{"compound": "bare (100)-oriented copper surface", "system": "ordered monolayer of the amine C6H7N (R-NH2 → RNH2*, R = phenyl), grafting density 4.51 molecules/nm², 2 per simulation cell", "method": "optB88-vdW on rev-vdW-DF2 geometries", "remark": "not checked against measurements; noisy by about 0.05 eV", "work function of the uncoated surface [eV]": 4.83}